* Cd$_2$OS (P3m1), at 0.5 gigapascals: PBEsol lowest optical phonon frequency at Γ (imaginary shown as negative) 39.53 1/cm
* Mo2RuCu (Cmmm), on the lattice of Ta2RuCu: GAM electronic DOS in a window of about ±0.2 eV centered on the Fermi energy 1.048 states/eV per atom, average Fermi velocity 2.962 10⁵ m/s